According to r2SCAN+D4, monoclinic ZnPS3 [C2/m] has a volume of 19.9 Å³/atom.

According to a learned potential, Reuss's bound at 300 K, on a structure that the potential relaxed and DFT didn't, monoclinic AgP2 [P21/c] has a Reuss bulk modulus at 300 K by a learned potential of 71.9 GPa.

At the r2SCAN meta-GGA level, MnPtF6 [R-3] shows a magnetic moment of 0.00 μB/atom.

According to DFT (PBE), monoclinic EuBaCs2Br6 [P21/c] has a density of 3.89 g/cm³, an energy above competing phases of 9 meV/atom and a cohesive energy of 3.38 eV/atom.

At the r2SCAN+rVV10 level, Li(NH3)Cl [Pmn21] shows a calculated least direct gap of 5.54 eV.

At the HSE06 hybrid DFT level, monoclinic NbSbO4 [Cc] shows a calculated least direct gap of 3.74 eV. Experimentally, NbSbO4 (Pna21) has a band gap of 3.1 eV (powder).

At the DFT (PBE) level, tetragonal Sn2Pt5 [P4/mmm] shows a shear modulus of 59 GPa and a Young's modulus of 158 GPa.

According to r2SCAN meta-GGA, rhombohedral Ba2BC3N3 [R3m] has a density of 3.48 g/cm³, an energy above competing phases of 297 meV/atom and a cohesive energy of 5.80 eV/atom.

According to r2SCAN meta-GGA, monoclinic PbK4O3 [P21] has a formation energy of -1.31 eV/atom.

According to the RPA on formation and cohesion (on PBE's orbitals), rock-salt LaSb [Fm-3m] has a formation energy by the RPA of -1.38 eV per atom. As measured, it has a formation enthalpy of -70.8 kcal/mol, or -1.54 eV/atom (NaCl type).

According to DFT (PBE), La4Y3Pd3 [P63mc] has a volume of 29.5 Å³/atom.

At the DFT (PBE) level, orthorhombic Al2CoLu2 [Immm] shows a density of 7.83 g/cm³, a cohesive energy of 4.40 eV/atom and a states at Fermi level of 0.62 per eV per atom.

According to r2SCAN meta-GGA, trigonal MnNiS2 [P-3m1] has a calculated band gap of 0.52 eV.

At the DFT (PBE) level, rhombohedral TbRbTe2 [R-3m] (remark: 4f moments left out) shows a magnetic moment of 0.00 μB/atom.

At the HSE06 hybrid DFT level, orthorhombic PdPb2F6 [Cmce] shows a calculated least direct gap of 3.57 eV.

According to r2SCAN meta-GGA, CeRhAs [P63mc] has a density of 8.78 g/cm³ and a cohesive energy of 5.35 eV/atom.

At the HSE06+D3 level, orthorhombic Fe2CuTlS4 [Fmm2] shows a formation energy of -0.49 eV/atom.

At the r2SCAN+U level, monoclinic MnCoF4 [P2/m] shows a magnetic moment of 0.33 μB/atom.

At the DFT (PBE) level, tetragonal Mn3B2 [P4/mbm] shows a formation energy of -0.36 eV/atom.

According to r2SCAN linear response, Monte Carlo, Cs4Li2RuP4 [P-42m] has a Néel temperature by linear response of 106 K.

According to DFT (PBEsol), Na2PdP [R3m] has a magnetic moment of 0.00 μB/atom.

At the HSE06 hybrid DFT level, Na2Li2P2S6 [C2/m] shows a calculated band gap of 3.68 eV.

At the HSEsol level, orthorhombic GeSe2 [Fdd2] shows a volume of 29.3 Å³/atom.

At the r2SCAN meta-GGA level, ThTi2N4 [Cmmm] shows a density of 7.10 g/cm³, an energy above competing phases of 155 meV/atom, a cohesive energy of 6.52 eV/atom and a states at Fermi level of 0.16 per eV per atom.

At the HSE06 hybrid DFT level, triclinic MoV2O8 [P1] shows a calculated band gap of 3.44 eV.

At the r2SCAN+rVV10 level, tetragonal InLiGe2P4 [I-4] shows a magnetic moment of 0.00 μB/atom.

According to r2SCAN meta-GGA, orthorhombic TiTlCsO3 [Cmcm] has a magnetic moment of 0.00 μB/atom.

According to r2SCAN meta-GGA, monoclinic Sb2S3 [C2] has a density of 3.53 g/cm³, an energy above competing phases of 36 meV/atom and a cohesive energy of 3.06 eV/atom. Experiment gives Sb2S3 (Pnma) a density of 4.6 g/cm³ (293 K) and a cohesive energy of 3.12 eV per atom (heats of formation).

According to r2SCAN meta-GGA, tetragonal AgErF4 [P4/mmm] has a volume of 13.9 Å³/atom.

According to the RPA on formation and cohesion (on PBEsol's orbitals), orthorhombic NbB [Pnma] has a formation energy by the RPA of -0.84 eV per atom.

According to r2SCAN meta-GGA, tetragonal Sn2Ir2Ce [P4/nmm] has a bulk modulus of 135 GPa.

According to DFT (PBE), rhombohedral CsHSO3 [R3m] has a density of 3.08 g/cm³, an energy above competing phases of 93 meV/atom and a cohesive energy of 3.98 eV/atom.